Computed values

Formula & Symmetry & Case & Method & Computed electronic band gap [eV] \\
\hline
YbZnPb & - & thin (10-10)-oriented layer, around 8 angstroms thick, outermost zinc swapped out for lithium & HSE06 & 0.0 \\
Ba2Cu4Zn5 & C2/m & - & HSE06 & 0.0 \\